[r2SCAN] ZnPtLaGe2 (P4/nmm): elastic shear modulus = 45.1 GPa, modulus of elasticity = 118 GPa, lateral contraction ratio ν = 0.31, crystal density = 9.16 g/cm³, B = 102 GPa, universal anisotropy index A^U = 0.12
[r2SCAN+rVV10] SrLaAuTe3 (Cmcm): elastic tensor component C11 = 82.6 GPa, elastic tensor component C12 = 30.4 GPa, elastic tensor component C13 = 18.1 GPa, elastic tensor component C22 = 58.6 GPa, elastic tensor component C23 = 29.1 GPa, elastic tensor component C33 = 67.7 GPa